HfSrGe2O7 (space group C2, no. 5) was studied in r2SCAN, where its rms displacement along one axis at 298 K (Sr) equals 0.099 Å, its rms displacement along one axis at 298 K (Hf) equals 0.063 Å, its rms displacement along one axis at 298 K (Ge) equals 0.066 Å and its rms displacement along one axis at 298 K (O) equals 0.093 Å. SnMnLa2Se5 (space group Cmc2_1, no. 36) was studied in r2SCAN, where its slowest magnon speed equals 0.23 km/s. the CuBr(100)/GaP(100) heterojunction, coincidence cell 2 was studied in r2SCAN+rVV10 (remark: not checked against measurements), where its conduction offset (film less substrate) equals 0.13 eV. Within r2SCAN, Ga4AuRh5 (space group P4/mmm, no. 123) is found to have a field gradient Vzz (Au) of 5.16 ×10²¹ V/m², a field gradient's asymmetry (Au) of 0.00, a quadrupole coupling size (Au) of 68.3 MHz and a highest NQR line (Au) of 34.1 MHz. Within HSE06 + SOC, p-type transport in ordered CuIn0.75Al0.25Se2 (space group P1, no. 1) is found to have a highest power factor over relaxation time (900 K) of 48 ×10¹⁰ W/(m K² s). Within HSE06 + SOC, electrons in MgHf2O5 (space group Cmcm) is found to have a highest power factor over relaxation time (300 K) of 6.4 ×10¹⁰ W/(m K² s) and a highest power factor over relaxation time (600 K) of 18 ×10¹⁰ W/(m K² s). Within r2SCAN, In2IrMg6 (space group P-62m, no. 189) is found to have a field gradient Vzz (Ir) of 4.16 ×10²¹ V/m², a field gradient's asymmetry (Ir) of 0.00, a quadrupole coupling size (Ir) of 82.0 MHz and a highest NQR line (Ir) of 41.0 MHz. PuCe3K3S8 (space group R-3m, no. 166) was studied in r2SCAN+rVV10, where its mean Bader basin volume (K) equals 21.8 Å³, its mean Bader basin volume (Ce) equals 20.1 Å³, its mean Bader basin volume (Pu) equals 19.9 Å³ and its mean Bader basin volume (S) equals 35.0 Å³. 1T-vanadium diselenide was studied in r2SCAN + SOC, where its orbital moments (spins along c, Se) equals 0.004 μB and its orbital moments (spins along a, Se) equals 0.010 μB. Within r2SCAN+rVV10 and r2SCAN, Cs2HgPdCl6 (space group I4/mmm) is found to have an electron polaron mass of 1.6 m_e and a hole polaron mass of 2.0 m_e. Within r2SCAN with HSE06 band edges, the YPb2/Si(110) metal-semiconductor junction (remark: this method failed its lab check) is found to have an electron barrier of 0.55 eV and a hole barrier of 0.57 eV. Within r2SCAN with HSE06 band edges, the Mg_{Ga} defect in GaBiTeO6 (space group P312, no. 149) (at the allowed chemical potentials that minimize its formation energy) is found to have a formation energy with Fermi level in mid gap of -0.16 eV. Within r2SCAN + SOC, VPdS2 (space group R-3m, no. 166) is found to have a magnetic anisotropy constant of 0.036 MJ/m³ and a magnetic anisotropy energy of 0.015 meV per magnetic atom. Within r2SCAN, IrCoFe4 (space group C2/m, no. 12) is found to have a field gradient's asymmetry (Co) of 0.65, a field gradient Vzz (Ir) of -1.63 ×10²¹ V/m² and a field gradient's asymmetry (Ir) of 0.73. Within r2SCAN + SOC, Mo2WTe6 (space group P3m1, no. 156) (remark: The undoped crystal's own electrons and holes change the coefficient by 10 μV/K or more up to 10¹⁸ per cm³ at 600 K and up to 10¹⁹ at 900 K, and the second set's often at heavier doping and lower temperature too. Those values hang on the gap, and on giving electrons and holes the same relaxation time. r2SCAN usually makes a gap too narrow. HSE06 gives these bands a gap of 0.87 eV) is found to have a undoped conductivity over relaxation time (a, 300 K) of 7.9e-06 ×10¹⁸ per Ω m s, a undoped conductivity over relaxation time (c, 300 K) of 1.5e-06 ×10¹⁸ per Ω m s, a undoped conductivity over relaxation time (c, 600 K) of 0.0016 ×10¹⁸ per Ω m s and a undoped conductivity over relaxation time (c, 900 K) of 0.021 ×10¹⁸ per Ω m s. Sc2HfFe (space group Cmcm) was studied in r2SCAN + SOC, where its orbital moments (spins along a, Sc) equals 0.008 μB, its orbital moments (spins along a, Hf) equals -0.013 μB, its orbital moments (spins along a, Fe) equals 0.044 μB, its orbital moments (spins along b, Sc) equals 0.006 μB, its orbital moments (spins along b, Hf) equals -0.026 μB and its orbital moments (spins along b, Fe) equals 0.038 μB. Within r2SCAN with HSE06 band edges, the Nb_{Ti} defect in rutile titanium dioxide (space group P4_2/mnm, no. 136) (at the allowed chemical potentials that minimize its formation energy) (remark: further charges may be stable) is found to have a formation energy with Fermi level in mid gap of -1.19 eV. K2CaNpTe4 (space group P2/m) was studied in r2SCAN+rVV10, where its energy above hull equals 16 meV/atom. Within r2SCAN + SOC, V2RhGe (space group P21/m) is found to have an orbital moments (spins along [−0.05 0 1], Rh) of 0.022 μB. Within r2SCAN, HgCuCsF6 (space group Imma, no. 74) is found to have a field gradient Vzz (Hg) of 19.3 ×10²¹ V/m², a field gradient's asymmetry (Hg) of 0.77, a quadrupole coupling size (Hg) of 180 MHz and a highest NQR line (Hg) of 98.6 MHz. amorphous germanium-antimony-tellurium (40 at.% Ge, 8 at.% Sb and 52 at.% Te) was studied in r2SCAN with HSE06's shift (remark: a learned potential made the glass; this method failed a lab check: Tauc gap, between like materials), where its calculated Tauc gap equals 0.513 eV. AgCrGeS3 (space group Cmcm) was studied in r2SCAN + SOC, where its magnetic anisotropy constant equals 0.076 MJ/m³ and its magnetic anisotropy energy equals 0.056 meV per magnetic atom. Sc3Se (space group Pnma, no. 62) was studied in r2SCAN, where its slowest magnon speed equals 46 km/s. the 1L BiOCl/Pd(100) interface was studied in r2SCAN+rVV10 with HSE06 band edges (remark: this method failed a lab check: a barrier's change between two contacts, against spectra), where its electron barrier equals -0.079 eV.